{"formula": "C at the Σ5 (310)[001] symmetric tilt grain boundary in bcc Nb", "case": "one solute atom per 0.86 nm²", "xc": "r2SCAN meta-GGA", "remark": "not checked against measurements; the two sides sheared, so it depends on the coverage", "free-surface segregation energy from an interstitial site in bulk Nb (negative if bound) (solute at its most stable site on either fracture surface) [eV]": -0.26}